According to r2SCAN meta-GGA, the Ca-Pd-Ga compound Ca$_{2}$Pd$_{6}$Ga in C2/m (-2% uniaxial strain parallel to [100]) has a cell length a of 9.514 Å, a lattice constant b of 5.694 Å, a lattice parameter c of 6.143 Å, a crystal density of 8.113 g cm⁻³, a nearest-neighbor distance averaged over all atoms of 2.586 Å and a shortest Pd–neighbor distance in the first coordination shell of 2.454 Å.